| Crystal | Space group | Theory | Formation energy [eV/atom] |
|---|---|---|---|
| InB4N2P3 | R3m | rev-vdW-DF2 | -0.21 |
| Ni3AgCu2Al2 | Pmmm | DFT (LDA) | -0.29 |